First-principles data

Calculations on KNaSeF6 (space group R3, no. 146) with r2SCAN yield a net magnetization of 0.00 Bohr magnetons per atom.

Calculations on Tl2CO3·H2O (space group C2, no. 5) with HSE06 yield a theoretical band gap Eg of 3.70 eV.

Calculations on Be2Si (space group Fm-3m, no. 225) with r2SCAN yield a net magnetization of 0.00 Bohr magnetons per atom.

With HSE06, we obtain for Li2Be2O3 (space group Pnnm, no. 58) a theoretical band gap Eg of 7.82 eV.

With r2SCAN, we obtain for BaCu2Se2 (space group I4/mmm, no. 139) a formation energy from the elements of -1.02 eV/atom.

With DD-r²SCANH with spin-orbit coupling, we obtain for Lu4BiO4Br (space group Imma, no. 74) a DD-r²SCANH Eg(min. direct) − Eg(fundamental) of 0.00 eV.

With r2SCAN, we obtain for KLiZnTe2 (space group I-4m2) a formation energy from the elements of -1.01 eV/atom.

When TlAgTe (Pnma) is measured, the formation enthalpy is -63.6 kJ/mol (298 K, EMF). With HSEsol, we obtain for TlAgTe (space group Pnma, no. 62) a formation energy from the elements of -0.25 eV/atom.

With HSEsol, we obtain for CsAg3S2 (space group P63/mmc) a theoretical smallest valence-to-conduction band separation at the same k-point of 2.60 eV, a ρ of 4.33 g cm⁻³ and an energy relative to competing phases of 20 meV per atom.

Calculations on beta-dipotassium ditelluride (space group P63/mmc, no. 194) with r²SCAN+rVV10 yield a bulk modulus B of 15 GPa.

With PBE, we obtain for EuNi2B2C (space group I4/mmm) a bulk modulus B of 159 GPa.

With HSE06, we obtain for technetium tribromide (space group P-62m, no. 189) a theoretical band gap Eg of 1.40 eV.

Calculations on MgCoNi (space group Imma) with r2SCAN yield a maximum local moment m_max of 1.86 μ_B, a magnetic polarization J of 0.61 T, an absolute DOS spin polarization at EF of 39 % and an energy of the lowest non-ferromagnetic order relative to the ferromagnetic state of 25 meV per magnetic atom.

With r2SCAN, we obtain for LiUNbO6 (space group P21/c, no. 14) a ρ of 5.89 g cm⁻³, an energy relative to competing phases of -14 meV per atom and a cohesive energy per atom of 6.40 eV/atom.

Measurements on EuS (Fm-3m) find a saturation moment per atom of 3.44 μB (rock-salt). With PBE, we obtain for rock-salt europium sulfide (space group Fm-3m, no. 225) a net magnetization of 3.48 Bohr magnetons per atom.

With r²SCAN+U, we obtain for CrTiF6 (space group I4/mmm, no. 139) a relative volume change on filling with potassium of 10.7 %, an average K insertion potential vs. K metal of 2.82 V, an average binding energy of interstitial K of 2.82 eV/atom, an energy above competing phases after full K insertion of 33 meV per atom and a magnitude of the volume change per added K atom of 13.3 Å3.

Calculations on KPt2Au3 (space group P6/mmm, no. 191) with r2SCAN yield a formation energy from the elements of -0.10 eV/atom.

In the lab, Ag2MoO4 (Fd-3m) shows a formation enthalpy of -840.6 kJ/mol (298.15 K). Calculations on Ag2MoO4 (space group Fd-3m) with r2SCAN yield a formation energy from the elements of -1.32 eV/atom.

Calculations on SrGa2N2 (space group P63/mmc, no. 194) with HSE06 yield a theoretical band gap Eg of 1.83 eV.

Calculations on RbKAgAs (space group Ama2, no. 40) with r2SCAN yield an ε∞ (r2SCAN) of 6.10.

With r2SCAN, we obtain for lithium tungstate(IV) a net magnetization of 0.00 Bohr magnetons per atom.

Calculations on LiDyO2 (space group Pnma, no. 62) with HSE06 (remark: 4f moments left out) yield a net magnetization of 0.00 Bohr magnetons per atom.

With r2SCAN, we obtain for LiMgMn2S4 (space group Pc, no. 7) a net magnetization of 1.12 Bohr magnetons per atom.

Calculations on RbCoCl4 (space group C2/c, no. 15) with r²SCAN+U+rVV10 yield a formation energy from the elements of -1.21 eV/atom.

Calculations on NaSr2IO6 (space group P21/c, no. 14) with r2SCAN yield a formation energy from the elements of -1.99 eV/atom.

In experiments on MoCl3 (phase not stated), the formation enthalpy is -92.5 kcal/mol (298 K). Calculations on molybdenum trichloride (space group Pmmn, no. 59) with r2SCAN yield a formation energy from the elements of -1.21 eV/atom.

Calculations on Sr2CrNpO6 (space group I4/m) with r²SCAN+U yield an atomic volume of 13.4 Å^3/atom.

Calculations on CaPdBi (space group Pnma, no. 62) with r²SCAN+rVV10 yield a net magnetization of 0.00 Bohr magnetons per atom.

With HSE06, we obtain for Cs3Sn3Bi (space group R3m, no. 160) a theoretical band gap Eg of 1.27 eV.

With r2SCAN, we obtain for GdBiTe (space group P4/nmm, no. 129) a ρ of 8.99 g cm⁻³, an energy relative to competing phases of -27 meV per atom, a cohesive energy per atom of 4.05 eV/atom and an electronic DOS g(EF) of 0.11 per eV per atom.

With r²SCAN+rVV10, we obtain for Ag3AuTe2 (space group P21, no. 4) a shear modulus of 15 GPa and a Young's modulus E of 39 GPa.

With r2SCAN, we obtain for MgOs2O6 (space group P42/mnm, no. 136) a ρ of 8.55 g cm⁻³ and a cohesive energy per atom of 5.47 eV/atom.